Crystal & Symmetry & Case & Theory & Result \\
\hline
CaPtRh2O6 & Cmcm & temperature: 300 & Boltzmann equation in PET-MAD, on a structure that the potential relaxed and DFT didn't & relative coherence contribution to the lattice thermal conductivity at 300 K (BTE, machine-learned potential) 1 %; fractional four-phonon scattering rate Γ4/Γ_tot of heat-carrying phonons at 300 K from the Boltzmann transport equation (BTE) using an ML interatomic potential 4 %; phonon MFP at 50% of cumulative κL at 300 K from the Boltzmann transport equation with an MLIP 79.0 nm \\
Be3WN4 & I-42m & temperature: 300 & Boltzmann equation in PET-MAD, on a structure that the potential relaxed and DFT didn't & relative coherence contribution to the lattice thermal conductivity at 300 K (BTE, machine-learned potential) 0.0 %; fractional four-phonon scattering rate Γ4/Γ_tot of heat-carrying phonons at 300 K from the Boltzmann transport equation (BTE) using an ML interatomic potential 3 %; phonon MFP at 50% of cumulative κL at 300 K from the Boltzmann transport equation with an MLIP 160.1 nm \\
ordered K₀.₅Na₀.₅BeSb & P6̄m2 & temperature: 300, grain: 50 & Boltzmann equation in PET-MAD, on a structure that the potential relaxed and DFT didn't & relative coherence contribution to the lattice thermal conductivity at 300 K (BTE, machine-learned potential) 0.0 %; fractional four-phonon scattering rate Γ4/Γ_tot of heat-carrying phonons at 300 K from the Boltzmann transport equation (BTE) using an ML interatomic potential 22 %; phonon MFP at 50% of cumulative κL at 300 K from the Boltzmann transport equation with an MLIP 41.7 nm; orientationally averaged lattice thermal conductivity κ_lat with grain-boundary scattering (d = 50 nm, T = 300 K, ML potential, BTE) 4.1 W/m-K \\
SrCuO₂Cl & Cmme & temperature: 300 & Boltzmann equation in PET-MAD, on a structure that the potential relaxed and DFT didn't & relative coherence contribution to the lattice thermal conductivity at 300 K (BTE, machine-learned potential) 7 %; fractional four-phonon scattering rate Γ4/Γ_tot of heat-carrying phonons at 300 K from the Boltzmann transport equation (BTE) using an ML interatomic potential 15 %; phonon MFP at 50% of cumulative κL at 300 K from the Boltzmann transport equation with an MLIP 7.4 nm \\
RhAsS & Pmn2₁ & temperature: 300 & Boltzmann equation in PET-MAD, on a structure that the potential relaxed and DFT didn't & relative coherence contribution to the lattice thermal conductivity at 300 K (BTE, machine-learned potential) 0.0 %; fractional four-phonon scattering rate Γ4/Γ_tot of heat-carrying phonons at 300 K from the Boltzmann transport equation (BTE) using an ML interatomic potential 3 %; phonon MFP at 50% of cumulative κL at 300 K from the Boltzmann transport equation with an MLIP 120.5 nm \\
La2CoGaO6 & R-3 & temperature: 300 & Boltzmann equation in PET-MAD, on a structure that the potential relaxed and DFT didn't & relative coherence contribution to the lattice thermal conductivity at 300 K (BTE, machine-learned potential) 19 %; fractional four-phonon scattering rate Γ4/Γ_tot of heat-carrying phonons at 300 K from the Boltzmann transport equation (BTE) using an ML interatomic potential 14 %; phonon MFP at 50% of cumulative κL at 300 K from the Boltzmann transport equation with an MLIP 2.3 nm \\
marcasite-type osmium diphosphide & - & temperature: 300 & Boltzmann equation in PET-MAD, on a structure that the potential relaxed and DFT didn't & relative coherence contribution to the lattice thermal conductivity at 300 K (BTE, machine-learned potential) 0.0 %; fractional four-phonon scattering rate Γ4/Γ_tot of heat-carrying phonons at 300 K from the Boltzmann transport equation (BTE) using an ML interatomic potential 2 %; phonon MFP at 50% of cumulative κL at 300 K from the Boltzmann transport equation with an MLIP 176.7 nm \\
Ho₃SbO₃ & C2/m & temperature: 300 & Boltzmann equation in PET-OMat, on a structure that the potential relaxed and DFT didn't & relative coherence contribution to the lattice thermal conductivity at 300 K (BTE, machine-learned potential) 15 %; fractional four-phonon scattering rate Γ4/Γ_tot of heat-carrying phonons at 300 K from the Boltzmann transport equation (BTE) using an ML interatomic potential 18 %; phonon MFP at 50% of cumulative κL at 300 K from the Boltzmann transport equation with an MLIP 13.8 nm; lattice thermal conductivity along the a axis at 300 K from the Boltzmann transport equation with a machine learning interatomic potential 1.31 W/m-K; MLIP-based phonon thermal conductivity in the b direction at 300 K from Boltzmann transport theory 2.29 W/m-K; MLIP-based BTE lattice thermal conductivity along c at 300 K 1.27 W/m-K \\
La₂NBr₂Cl & Ibam & temperature: 300 & Boltzmann equation in PET-MAD, on a structure that the potential relaxed and DFT didn't & relative coherence contribution to the lattice thermal conductivity at 300 K (BTE, machine-learned potential) 11 %; fractional four-phonon scattering rate Γ4/Γ_tot of heat-carrying phonons at 300 K from the Boltzmann transport equation (BTE) using an ML interatomic potential 8 %; phonon MFP at 50% of cumulative κL at 300 K from the Boltzmann transport equation with an MLIP 4.5 nm \\
Na₄UO₅ & I4/m & temperature: 300 & Boltzmann equation in PET-OMat, on a structure that the potential relaxed and DFT didn't & relative coherence contribution to the lattice thermal conductivity at 300 K (BTE, machine-learned potential) 6 %; fractional four-phonon scattering rate Γ4/Γ_tot of heat-carrying phonons at 300 K from the Boltzmann transport equation (BTE) using an ML interatomic potential 11 %; phonon MFP at 50% of cumulative κL at 300 K from the Boltzmann transport equation with an MLIP 36.3 nm \\
calcium bromide (CaBr₂) & P2₁/c & temperature: 300 & Boltzmann equation in PET-MAD, on a structure that the potential relaxed and DFT didn't & relative coherence contribution to the lattice thermal conductivity at 300 K (BTE, machine-learned potential) 21 %; fractional four-phonon scattering rate Γ4/Γ_tot of heat-carrying phonons at 300 K from the Boltzmann transport equation (BTE) using an ML interatomic potential 7 %; phonon MFP at 50% of cumulative κL at 300 K from the Boltzmann transport equation with an MLIP 9.7 nm \\
lanthanum oxyfluoride (LaOF) & P4/nmm & temperature: 300 & Boltzmann equation in PET-MAD, on a structure that the potential relaxed and DFT didn't & relative coherence contribution to the lattice thermal conductivity at 300 K (BTE, machine-learned potential) 3 %; fractional four-phonon scattering rate Γ4/Γ_tot of heat-carrying phonons at 300 K from the Boltzmann transport equation (BTE) using an ML interatomic potential 6 %; phonon MFP at 50% of cumulative κL at 300 K from the Boltzmann transport equation with an MLIP 15.6 nm \\
CsSrBiO3 & P63mc & temperature: 300 & Boltzmann equation in PET-MAD, on a structure that the potential relaxed and DFT didn't & relative coherence contribution to the lattice thermal conductivity at 300 K (BTE, machine-learned potential) 11 %; fractional four-phonon scattering rate Γ4/Γ_tot of heat-carrying phonons at 300 K from the Boltzmann transport equation (BTE) using an ML interatomic potential 10 %; phonon MFP at 50% of cumulative κL at 300 K from the Boltzmann transport equation with an MLIP 11.4 nm \\
CoBO₃ & R3̄c & temperature: 300 & Boltzmann equation in PET-OMat, on a structure that the potential relaxed and DFT didn't & relative coherence contribution to the lattice thermal conductivity at 300 K (BTE, machine-learned potential) 1 %; fractional four-phonon scattering rate Γ4/Γ_tot of heat-carrying phonons at 300 K from the Boltzmann transport equation (BTE) using an ML interatomic potential 3 %; phonon MFP at 50% of cumulative κL at 300 K from the Boltzmann transport equation with an MLIP 95.1 nm \\
PbPdF₄ & I4/mcm & temperature: 300 & Boltzmann equation in PET-MAD, on a structure that the potential relaxed and DFT didn't & relative coherence contribution to the lattice thermal conductivity at 300 K (BTE, machine-learned potential) 17 %; fractional four-phonon scattering rate Γ4/Γ_tot of heat-carrying phonons at 300 K from the Boltzmann transport equation (BTE) using an ML interatomic potential 13 %; phonon MFP at 50% of cumulative κL at 300 K from the Boltzmann transport equation with an MLIP 12.2 nm \\
Dy₃BiGe₃S₁₂ & R3c & temperature: 300 & Boltzmann equation in PET-OMat, on a structure that the potential relaxed and DFT didn't & relative coherence contribution to the lattice thermal conductivity at 300 K (BTE, machine-learned potential) 68 %; fractional four-phonon scattering rate Γ4/Γ_tot of heat-carrying phonons at 300 K from the Boltzmann transport equation (BTE) using an ML interatomic potential 10 %; phonon MFP at 50% of cumulative κL at 300 K from the Boltzmann transport equation with an MLIP 1.0 nm \\